Computed values

[r²SCAN] γ-TiAl (P4/mmm), at 4 GPa: resistivity from phonons at 300 K (in the basal plane) = 13.59 μΩ cm, resistivity from phonons at 300 K (along c) = 24.44 μΩ cm, electron-phonon coupling constant λ = 0.380, electrons' mean free path at 300 K = 6.431 nm; vs experiment: TiAl (phase not stated) at ambient pressure: resistivity = 48.5 μΩ cm (fused sample)
[r²SCAN] CsCl-type TiRu, +1% biaxial strain in the (001) plane: resistivity from phonons at 300 K (in the basal plane) = 5.686 μΩ cm, resistivity from phonons at 300 K (along c) = 5.612 μΩ cm, electron-phonon coupling constant λ = 0.130, electrons' mean free path at 300 K = 35.93 nm